Within HSE, Sr2PbTi3O9 (P4/mmm, #123) (+1% biaxial strain in the (001) plane) (remark: doubtful: the step to a band edge, which was taken from another method's bands, may not hold here) is found to have a calculated energy band gap of 3.14 eV.
Measurements on YScO3 (phase not stated) find a band gap of 5.8 eV (film, co-sputtered on Ge). Within r2SCANh, YScO3 (R-3c, #167) is found to have a calculated energy band gap of 5.33 eV.
Si3GeSn2 (I-4m2) (+2.25% shear strain between [001] and [110]) was studied in GGA-PBEsol (remark: doubtful: the gap is so narrow that the bands may be crossed or inverted), where its calculated energy band gap equals 0.14 eV.
Within HSE06@PBE, CdZn3Te4 (Cm, #8) (at 12 GPa) is found to have a calculated energy band gap of 1.54 eV.